First-principles data

According to r2SCAN+DMFT at 600 K with a fixed double counting, Cr3Al2Ge4 [Pmmn, no. 59] has a relative change in resistivity for a tenfold reduction in the assumed scattering rate of 4 %, a S²σ (paramagnetic, DMFT, T = 600 K) of 0.0 μW/(cm K²) and a κel (DMFT, PM phase, T = 600 K) of 5.0 W/(m K).
At the r2SCAN+DMFT at 600 K with a fixed double counting level, MgMn3N [Pm-3m, no. 221] (double counting: fixed, bands: r2scan, kelvin: 600) shows a relative change in resistivity for a tenfold reduction in the assumed scattering rate of 1 %, a S²σ (paramagnetic, DMFT, T = 600 K) of 0.0 μW/(cm K²) and a κel (DMFT, PM phase, T = 600 K) of 6.0 W/(m K).
According to r2SCAN+DMFT at 600 K with a fixed double counting, LiNi7O8 [Fm-3m, no. 225] (double counting: fixed, bands: r2scan, kelvin: 600) has a relative change in resistivity for a tenfold reduction in the assumed scattering rate of 20 % and a κel (DMFT, PM phase, T = 600 K) of 1.7 W/(m K).
According to r2SCAN+DMFT at 600 K with a fixed double counting, Rh2VO6 [P42/mnm, no. 136] (double counting: fixed, bands: r2scan, kelvin: 600) has a relative change in resistivity for a tenfold reduction in the assumed scattering rate of 66 %.
At the r2SCAN+DMFT at 600 K level, Cu3NiO6 [Cmmm, no. 65] shows a relative change in resistivity for a tenfold reduction in the assumed scattering rate of 66 %.
At the r2SCAN+DMFT at 600 K with J = 1.1 eV and a fixed double counting level, KBa3Mn6Ga2As8 [P-3m1, no. 164] (j: 1.1, double counting: fixed, bands: r2scan, kelvin: 600) shows a relative change in resistivity for a tenfold reduction in the assumed scattering rate of 32 % and a κel (DMFT, PM phase, T = 600 K) of 3.2 W/(m K).
At the r2SCAN+DMFT at 600 K with a fixed double counting level, L21 Fe2MnSi shows a relative change in resistivity for a tenfold reduction in the assumed scattering rate of 10 %, a S²σ (paramagnetic, DMFT, T = 600 K) of 4.5 μW/(cm K²) and a κel (DMFT, PM phase, T = 600 K) of 5.1 W/(m K).
At the r2SCAN+DMFT at 600 K with J = 0.5 eV and a fixed double counting level, MnFeGe2 [P21, no. 4] (j: 0.5, double counting: fixed, bands: r2scan, kelvin: 600) shows a relative change in resistivity for a tenfold reduction in the assumed scattering rate of 40 % and a κel (DMFT, PM phase, T = 600 K) of 5.6 W/(m K).